DFT results

With DFT (PBEsol), we obtain for LaPt4Zn (space group Cmmm) a density of states within about 0.2 eV of the Fermi level of 0.418 states/eV per atom, a shear modulus (Hill average) of 61.90 GPa, a Young's modulus (Hill average) of 166.2 GPa, a Poisson's ratio (Hill average) of 0.343, a longitudinal speed of sound in a polycrystal of 4.121 km/s and a transverse speed of sound in a polycrystal of 2.016 km/s.

Calculations on Ag2Cu3Ni (space group P-3m1) ([0001] axis strained uniaxially by -1%) with HSE06 hybrid DFT yield a density of states within about 0.2 eV of the Fermi level of 0.329 states/eV per atom, an energy relative to the unstrained cell of 0.772 meV/atom and a uniaxial stress, positive in tension of -1.705 GPa.

With DFT-LDA, we obtain for AlNiRuTi (space group P4mm) a density of states within about 0.2 eV of the Fermi level of 0.397 states/eV per atom and a mean Fermi velocity of 3.513 10⁵ m/s.

With HISS, we obtain for CuZr2As4 (space group P-4m2) a density of states within about 0.2 eV of the Fermi level of 0.142 states/eV per atom, a shear modulus (Hill average) of 67.61 GPa, a Young's modulus (Hill average) of 169.7 GPa, an elastic constant C11 of 227.4 GPa, an elastic constant C12 of 90.27 GPa and an elastic constant C13 of 75.13 GPa.

Calculations on beta1-Cu3Al (space group Fm-3m) (+0.75% uniaxial strain along [111]) with DFT-LDA yield a density of states within about 0.2 eV of the Fermi level of 0.266 states/eV per atom and a mean Fermi velocity of 11.80 10⁵ m/s.

With r2SCAN+rVV10, we obtain for MoSi2-type Ti2Pd (space group I4/mmm) a density of states within about 0.2 eV of the Fermi level of 0.578 states/eV per atom and a mean Fermi velocity of 4.475 10⁵ m/s.

Calculations on Zr2BTe (space group R-3m) with LDA (VWN) yield a density of states within about 0.2 eV of the Fermi level of 0.469 states/eV per atom and a mean Fermi velocity of 4.645 10⁵ m/s.

Calculations on AgZnSc2 (space group Fm-3m) with LAK yield a density of states within about 0.2 eV of the Fermi level of 0.716 states/eV per atom and a mean Fermi velocity of 4.925 10⁵ m/s.

With DFT (PBEsol), we obtain for AuIrBa2N (space group P4/mmm) a density of states within about 0.2 eV of the Fermi level of 0.382 states/eV per atom, a shear modulus (Hill average) of 33.36 GPa, a Young's modulus (Hill average) of 86.92 GPa, an elastic constant C11 of 108.3 GPa, an elastic constant C12 of 28.03 GPa and an elastic constant C13 of 33.44 GPa.

Calculations on AuAgO2 (space group Pmmm) with r2SCAN meta-GGA yield a density of states within about 0.2 eV of the Fermi level of 0.212 states/eV per atom and a mean Fermi velocity of 3.017 10⁵ m/s.

Calculations on WTa (space group Cmm2) with HSE06 hybrid DFT yield a density of states within about 0.2 eV of the Fermi level of 0.625 states/eV per atom.

With r2SCAN meta-GGA, we obtain for CuAuLaCa (space group F-43m) a density of states within about 0.2 eV of the Fermi level of 0.677 states/eV per atom, a mean Fermi velocity of 4.849 10⁵ m/s, a shear modulus (Hill average) of 23.30 GPa, a Young's modulus (Hill average) of 61.84 GPa, an elastic constant C11 of 89.74 GPa and an elastic constant C12 of 44.42 GPa.

Calculations on Ag3Sc2 (space group I4/mmm) with DFT-LDA yield a density of states within about 0.2 eV of the Fermi level of 0.658 states/eV per atom.

With r2SCAN meta-GGA, we obtain for rock-salt SiC (space group Fm-3m) a density of states within about 0.2 eV of the Fermi level of 0.113 states/eV per atom and an energy relative to the P63mc structure of 834.1 meV/atom.

Calculations on GaRu2P (space group P4/mmm) with DFT (PBEsol) yield a density of states within about 0.2 eV of the Fermi level of 0.200 states/eV per atom, a mean Fermi velocity of 7.743 10⁵ m/s, a shear modulus (Hill average) of 98.74 GPa, a Young's modulus (Hill average) of 261.9 GPa, an elastic constant C11 of 496.6 GPa and an elastic constant C12 of 123.5 GPa.

With r2SCAN meta-GGA, we obtain for Zr4RuPd (space group P4/mmm) a density of states within about 0.2 eV of the Fermi level of 0.765 states/eV per atom, a Drude plasma energy (mean over directions) of 4.074 eV, a Drude plasma energy (in the basal plane) of 4.469 eV, a Drude plasma energy (along c) of 3.141 eV, a resistivity times mean free path, ρλ (mean over directions) of 12.19 10⁻¹⁶ Ω m² and a resistivity times mean free path, ρλ (in the basal plane) of 10.45 10⁻¹⁶ Ω m².

With DFT (PBEsol), we obtain for Zn2Be (space group I4/mmm) a density of states within about 0.2 eV of the Fermi level of 0.245 states/eV per atom, an elastic constant C11 of 141.6 GPa, an elastic constant C12 of 98.86 GPa, an elastic constant C13 of 70.18 GPa, an elastic constant C33 of 144.5 GPa and an elastic constant C44 of -5.81 GPa.

With DFT (PBEsol), we obtain for Al3InNi4 (space group P4/mmm) a density of states within about 0.2 eV of the Fermi level of 0.424 states/eV per atom, a shear modulus (Hill average) of 64.22 GPa, a Young's modulus (Hill average) of 170.1 GPa, an elastic constant C11 of 202.2 GPa, an elastic constant C12 of 142.1 GPa and an elastic constant C13 of 135.9 GPa.

Calculations on AlZnNi (space group Pmmm) with r2SCAN meta-GGA yield a density of states within about 0.2 eV of the Fermi level of 0.358 states/eV per atom and a mean Fermi velocity of 7.294 10⁵ m/s.

With HISS, we obtain for GaNi (space group Cmcm) (using the NbGa cell parameters) a density of states within about 0.2 eV of the Fermi level of 0.284 states/eV per atom and a mean Fermi velocity of 8.533 10⁵ m/s.

With TPSS, we obtain for MnN (space group P-62m) a density of states within about 0.2 eV of the Fermi level of 0.607 states/eV per atom, a spin polarisation near the Fermi level of 60.56 % and a largest spin moment on one atom of 2.676 μB. When MnN (θ, tetragonally distorted rocksalt, I4/mmm) is measured, the ordered moment is 3.3 μB (for Mn, 298 K, neutron powder diffraction).

Calculations on Co4NiNb (space group F-43m) (using the NbIrCo4 cell parameters) with SOGGA yield a density of states within about 0.2 eV of the Fermi level of 1.754 states/eV per atom, a spin polarisation near the Fermi level of -67.63 % and a largest spin moment on one atom of 1.106 μB.

Calculations on Al3CuRu2 (space group Cmmm) with HISS yield a density of states within about 0.2 eV of the Fermi level of 0.173 states/eV per atom, a shear modulus (Hill average) of 128.6 GPa, a Young's modulus (Hill average) of 317.6 GPa, a Poisson's ratio (Hill average) of 0.235, a longitudinal speed of sound in a polycrystal of 7.067 km/s and a transverse speed of sound in a polycrystal of 4.162 km/s.

With DFT (PBEsol), we obtain for AgRh3 (space group Cmmm) a density of states within about 0.2 eV of the Fermi level of 1.718 states/eV per atom, a mean Fermi velocity of 3.016 10⁵ m/s, a Drude plasma energy (mean over directions) of 6.422 eV and a resistivity times mean free path, ρλ (mean over directions) of 4.888 10⁻¹⁶ Ω m².

With r2SCAN meta-GGA, we obtain for RuW3 (space group Immm) a density of states within about 0.2 eV of the Fermi level of 0.758 states/eV per atom and a mean Fermi velocity of 4.574 10⁵ m/s.

Calculations on Ga2CuPt2 (space group P-3m1) with rev-vdW-DF2 yield a density of states within about 0.2 eV of the Fermi level of 0.373 states/eV per atom.

With DFT-LDA, we obtain for W4ZrSc (space group F-43m) (-1.5% biaxial strain parallel to (111)) a density of states within about 0.2 eV of the Fermi level of 0.673 states/eV per atom.

Calculations on CrB-type VB (space group Cmcm) with DFT-LDA yield a density of states within about 0.2 eV of the Fermi level of 0.312 states/eV per atom and a mean Fermi velocity of 3.971 10⁵ m/s.

With DFT (PBEsol), we obtain for Zr2RuIn (space group P4/mmm) (at 4 GPa) a density of states within about 0.2 eV of the Fermi level of 0.783 states/eV per atom and a mean Fermi velocity of 2.735 10⁵ m/s.

With MGGAC, we obtain for InNi2Ba2 (space group R-3m) (pressure: 4 GPa) a density of states within about 0.2 eV of the Fermi level of 1.048 states/eV per atom.

Calculations on RhPbCl6 (space group R-3m) with MS0 yield a density of states within about 0.2 eV of the Fermi level of 0.471 states/eV per atom.

Calculations on CuSi (space group Pm-3m) with rSCAN yield a density of states within about 0.2 eV of the Fermi level of 0.374 states/eV per atom and a mean Fermi velocity of 12.26 10⁵ m/s.